B2GP-PLYP-D3(BJ)//ωB97X-D3(BJ) predicts that the gas-phase dissociative electron attachment e⁻ + WOCl4(PMe3) → WOCl4⁻ + PMe3 (remark: not checked against measurements) has a thermochemical threshold at 0 K of -2.21 eV. HSE06 on r2SCAN geometries gives 4H-SiC (P63mc) at a substitutional P doping level of 7.6×10²⁰/cm³ (1.56% of Si lattice sites) (periodic array of neutral dopants, site beside 4 C (quasi-cubic), at the undoped r2SCAN lattice, site symmetry 3m, no spin-orbit coupling) (remark: this method missed its lab check; another form is close in energy, and other methods may prefer it) a rigid-band electron optical effective mass of the undoped host at equal carrier density of 0.412 m_0 and an unscreened plasmon energy of the undoped host at matched electron density in the rigid-band approximation (RBA) of 1.59 eV. r2SCAN predicts that Si3Ge (P-4m2) with Te on 2.08% of the Ge sites (2.5×10²⁰ cm⁻³) (ordered alloy, periodic array of neutral dopants, at the undoped r2SCAN lattice) (remark: not checked against measurements) has a spin-orbit-induced change in the band-filling energy E_F − E_c of the undoped host at equivalent rigid-band electron doping of -0.001 eV. rev-vdW-DF2 gives atomic N on the Al-terminated Al3Ta(110) surface (1.4 N atoms/nm², most stable site) a lowest of the three vibrational frequencies of N (host atoms fixed) of 425 cm-1, a middle of the three vibrational frequencies of N (host atoms fixed) of 467 cm-1 and a N local vibrational mode (LVM) frequency, highest of three, host frozen of 652 cm-1. RPBE + defect scattering theory predicts that a Cu_Ta center in hexagonal tantalum disilicide [P6₂22, no. 180] (remark: not checked against measurements) has a direction-averaged residual resistivity per atomic percent in the dilute limit of 70.4 μΩ cm per at.%. r2SCAN predicts that interstitial O in wurtzite GaN [P63mc] (charge 0) (remark: such values missed their lab check, which had only other elements) has an initial-state ΔBE(Ga 2p) vs. defect-free crystal (single atom at r = 1.8 Å from defect center) of 0.00 eV, an initial-state ΔBE(Ga 2p) vs. defect-free crystal (single atom at r = 1.9 Å from defect center) of -0.03 eV, an initial-state Ga 2p core-level binding-energy shift relative to the perfect crystal, averaged over 2 atoms 2.7 Å from the defect center of -0.10 eV, an initial-state Ga 2p core-level binding-energy shift relative to the perfect crystal, averaged over 2 atoms 2.9 Å from the defect center of -0.02 eV and an initial-state ΔBE(Ga 2p) vs. defect-free crystal (single atom at r = 3.5 Å from defect center) of 0.04 eV. ωB97M(2)//PBE0-D3(BJ) gives the gas-phase reaction Pt(CH3)3Cp → Pt(CH3)Cp + C2H6 (remark: the same calculation in ωB97M-V missed its lab check on main-group barriers) an enthalpy barrier at 298 K for one step of 196.7 kJ mol⁻¹. ωB97X-D3(BJ) gives gaseous HfCl(NH2)⁺ (doublet, cation of: amidochlorohafnium) an energy of zero-point vibrations of 0.697 eV, a minimum harmonic frequency ω_min of 124 cm-1 and a highest harmonic frequency of 3598 cm-1. harmonic transition-state theory on optB88-vdW//rev-vdW-DF2 predicts that dissociation of adsorbed PtI₂ into adsorbed PtI and an adsorbed I atom on Si-terminated PtSi(011) (axes b < a < c) (remark: the same calculation in rev-vdW-DF2 missed its lab check on barriers) has a log10 of the rate constant of the forward reaction in s⁻¹ at 200 °C of 9.7, a log10 of the rate constant of the forward reaction in s⁻¹ at 300 °C of 10.2, a log10 of the rate constant of the forward reaction in s⁻¹ at 400 °C of 10.6 and a lg(k_rev/s⁻¹) at 300 °C, site-normalised, unit coverages of 9.6. r2SCAN predicts that a Taᵢ center in B20 ruthenium monosilicide (remark: the spin is unsure; a lower state may be missing; the guest may have taken a host atom's site) has an unpaired-spin count for q = +3 of 0.0, an unpaired-spin count for q = +1 of 0.0, an unpaired-spin count for q = 0 of 1 and a Ta local moment for q = 0 (PAW sphere) of 0.01 μB. HSE06 predicts that missing oxygen atom in a low-density amorphous InGaZnO₄ network of 5.24 g/cm³ (168-atom sample no. 2) (remark: a learned potential made the glass; not checked against measurements; the RPA puts such levels lower in energy) has a +2/0 transition level depth below the conduction band edge, from the global-minimum site of each charge state of 0.10 eV. r2SCAN+rVV10 gives tBuCOOH adsorbed on β-Si3N4(0001) with 6.0 F and 6.0 NH per nm² (coverage 0.67 per nm², intact) a shortest H···F hydrogen-bond distance (adsorbate O-H donor) of 1.84 Å, a largest Δd(C-O) on adsorption of -0.019 Å and a largest Δd(C-C) on adsorption of 0.012 Å. rev-vdW-DF2 predicts that the loss of H from cyclo[CH₂CHCHCHCHCH](a) to yield C₆H₆(a) + H(a) on W(110) (remark: this method missed its lab check) has an activation energy from the adsorbed reactant of 0.08 eV. rev-vdW-DF2 gives the band of the antisymmetric N-C stretch of CH3 bonded to N (mixed with the skeletal bend at Al bonded to N and three O; one mode per cell) at the reacting site after the step SiMe3(NMe2) → SiMe3* + NMe2* on bare (0001) surface of α-Al₂O₃ (1.4 nm² cell) (remark: not checked against measurements; the product may have lower forms) an out-of-plane IR intensity per cell of 0.0 km/mol. r2SCAN predicts that MoSi2-type Zr₂Cu (r2SCAN structure) (remark: the lattice has imaginary phonons at 295 K in one or more functionals) has an average carrier speed at the Fermi level of 4.87 ×10⁵ m/s. detailed balance with unit sticking on RPBE//rev-vdW-DF2 predicts that Al(C₂H₅)₂I/Al₃Sc(111) with mixed Al/Sc termination (remark: the same calculation in rev-vdW-DF2 missed its lab check on binding energies; an adsorbate has partly split; some starts fell apart, so it may be short-lived) has a log10 k_des (s⁻¹) at 200 °C of 11.3, a log10 k_des (s⁻¹) at 300 °C of 12.4 and a log10 k_des (s⁻¹) at 400 °C of 13.2. r2SCAN ΔSCF on r2SCAN+rVV10 geometries gives a Ru atom (in C8H8O2Ru; bonded to 6 C, and to 2 Ru of the surface) of reacted tricarbonyl(1,3-cyclohexadiene)ruthenium (split into C8H8O2Ru (on Ru) and CO (on Ru)) on clean Ru(0001) (coverage 0.99 per nm²) (remark: not checked against measurements; other products may be lower; less sure for a transition metal in a compound) a core-level Ru 3d5/2 binding-energy shift (relative to Ru bonded to 7 C in gaseous Ru(chd)(CO)3, after adding the adsorbate-free surface's work function) of -2.25 eV, an initial-state part of the Ru 3d5/2 shift (relative to Ru bonded to 7 C in gaseous Ru(chd)(CO)3, after adding the adsorbate-free surface's work function) of 0.35 eV and a final-state (screening) part of the Ru 3d5/2 shift (relative to Ru bonded to 7 C in gaseous Ru(chd)(CO)3, after adding the adsorbate-free surface's work function) of -2.60 eV. HSE06 + Boltzmann transport with a constant mean free path gives Mg5In2 [Ibam] (r2SCAN structure, axes c < a < b) (remark: the same calculation in r2SCAN missed its lab check) an ordinary low-field Hall coefficient R_H for B ∥ a at 295 K (negative for electrons) of -1.77 ×10⁻¹⁰ m³/C, an ordinary Hall effect (OHE) coefficient in a weak b-axis magnetic field at 295 K (negative for electrons) of -0.702 ×10⁻¹⁰ m³/C, a normal Hall coefficient at 295 K in a weak magnetic field parallel to c (negative for n-type conduction) of 0.107 ×10⁻¹⁰ m³/C and an orientationally averaged weak-field ordinary Hall coefficient at 295 K of -0.790 ×10⁻¹⁰ m³/C. B2GP-PLYP-D3(BJ)//ωB97X-D3(BJ) predicts that dissociative ionization of gaseous CF₃CH₂OH into OCH₂CF₃ + H⁺ + 2 e⁻ by electron impact (parent molecule: 2,2,2-trifluoroethanol) (remark: this method's mean absolute error is over its lab check's limit) has a thermochemical threshold at 0 K of 18.02 eV. r2SCAN predicts that L10 TiGa (r2SCAN structure) has an areal ballistic conductance for transport normal to the (001) plane of 0.613 ×10¹⁵ S/m², an areal ballistic conductance for transport normal to the (100) plane of 0.764 ×10¹⁵ S/m², an areal ballistic conductance for transport normal to the (110) plane of 0.830 ×10¹⁵ S/m², an areal ballistic conductance for transport normal to the (101) plane of 0.745 ×10¹⁵ S/m² and an areal ballistic conductance for transport normal to the (111) plane of 0.816 ×10¹⁵ S/m². ωB97M-V/SMD//B3LYP-D4 gives the aqueous oxidation of the Si-H bond of SiH-H on an edge of a ten-atom cage cut from silicon and capped with H, as on a (100) face (a cluster model of silicon) by HO2⁻ (3 further explicit waters, etchant at 1 mol/L, multistep oxidation) (remark: this method missed its lab check; probably too high, as this functional overestimates saddles with a long O-O bond) an effective activation Gibbs energy at 25 °C (maximum rise above the lowest preceding minimum, reactants included) of 77.1 kJ mol⁻¹, a log₁₀(k_TST/s⁻¹) per bond (25 °C, [etchant] = 1 M) of -0.7 and a log_10 of the per-bond second-order Eyring rate constant (M⁻¹ s⁻¹) at 25 °C in the dilute limit of -0.7. r2SCAN+rVV10 predicts that the reaction Si-O + NH3 → Si-NH2 + H-O of one molecule with one Si-O bond in SiO₂ (amorphous, ordinary density, from bond switching) (at one 1.63 Å bond picked for a low transition state, with the attacked Si bonded to 4 O, and the leaving O to 2 Si at an angle of 133° to the bond) (remark: this method missed its lab check on reaction energies; the glass is a bond-switching model) has a ΔG of reaction at 25 °C, 1 bar per gas of 0.48 eV, a ΔG of reaction at 400 °C, 1 bar per gas of 1.06 eV and a ΔG of reaction at 900 °C, 1 bar per gas of 1.78 eV. PBEsol + dilute-defect thermodynamics gives an Al_Cu center in orthorhombic Cu₃Al intermetallic [Pmmn, no. 59] (the 2b Cu site, with the a axis shorter than b) (remark: not checked against measurements) an effective defect formation energy in the stoichiometric compound at low temperature of 0.42 eV. scalar-relativistic r2SCAN predicts that the isolated neutral Al–Br diatomic system (lowest electronic state found, spin-unrestricted) has a ⟨S^2⟩ at 0.2 Å separation of 2.00, a ⟨S^2⟩ at 0.25 Å separation of 2.00, a ⟨S^2⟩ at 0.3 Å separation of 6.00, a ⟨S^2⟩ at 0.35 Å separation of 2.08, a ⟨S^2⟩ at 0.4 Å separation of 2.02 and a ⟨S^2⟩ at 0.45 Å separation of 1.00. HSE06 (partly with r2SCAN force constants) + T-matrix gives H on C's site in 3C-SiC [F-43m] (neutral, 1 unpaired electron, H relaxed off the site) (remark: not checked against measurements; leaves out scattering by the defect's spin or reorientation; from a small supercell, whose images affect the defect strongly) a frequency of resonant phonon scattering of 4.2 THz. r2SCAN predicts that cubic elemental tantalum [Im-3m, no. 229] (in shear on (112) along [-1-11], other stresses relaxed) has a min. phonon freq. (10.5% shear strain, small-supercell q-points, excl. Γ acoustic modes, imaginary if < 0) of 1.31 THz and a min. phonon freq. (14% shear strain, small-supercell q-points, excl. Γ acoustic modes, imaginary if < 0) of 0.82 THz. r2SCAN+rVV10 predicts that wurtzite GaN with 4.17% Ca and 2.08% Nb on the cation sublattice (stress-free, one quasi-random Ga45Ca2NbN48 cell) has an effective CN of N of 3.9 and a mean bond length of nitrogen atoms of 1.951 Å. CCSD(T)//ωB97X-D3(BJ) predicts that the gas-phase dissociative electron attachment e⁻ + GeCl2Br2 → GeCl2Br + Br⁻ (remark: not checked against measurements) has a thermochemical threshold at 0 K of -0.09 eV. optB88-vdW//rev-vdW-DF2 gives the reaction CH2* → CH* + H* on Si-terminated hexagonal MoSi2(10-11) (remark: not checked against measurements) a reaction energy with each species adsorbed separately of 0.18 eV. r2SCAN predicts that an O atom (bonded to 2 In, 1 Ga and 1 Zn; to 1 In, 1 Ga and 1 Zn without the defect; 2.49 Å from the defect) at interstitial H (charge -1; as H on metal; nearest metals Ga at 1.6 Å, Ga at 2.4 Å, Zn at 2.4 Å, Zn at 2.9 Å and In at 3.2 Å) in amorphous 5:1:6 indium-gallium-zinc oxide (remark: such values missed their lab check; a learned potential made the glass; usually not the lowest form at this charge) has a ¹⁷O quadrupolar coupling constant C_Q of 3.17 MHz and an EFG tensor asymmetry of 0.30. spin-polarized r2SCAN+rVV10 on geometries relaxed without spin gives a short-circuited SrRuO₃(001)/wurtzite Al₀.₆₇Sc₀.₃₃N(0001)/SrRuO₃(001) capacitor with RuO₂-terminated electrodes (8 cation planes thick, ordered alloy with zigzag chains of the rarer cation, cubic perovskite SrRuO3 strained to fit the film, single domain) (remark: the same calculation in r2SCAN+rVV10 missed its lab check; the electrode is strained by up to 6.2%; an electrode reconstructed; an interface reacted; a band edge is near the Fermi level in r2SCAN+rVV10, so carriers may spill into the film; includes any change in the interface's bonding) a change in the interfacial barrier E_C − E_F on ferroelectric switching (P away from minus toward the electrode) of 1.38 eV. r2SCAN predicts that Mo solute at the Σ9(221)[1-10] STGB in fcc Cu (substituting for Cu 3.4 Å from the boundary plane, one solute atom per 0.77 nm²) (remark: this method missed its lab check) has an energy change on moving the solute from a substitutional site in bulk Cu to the segregation site of -0.19 eV.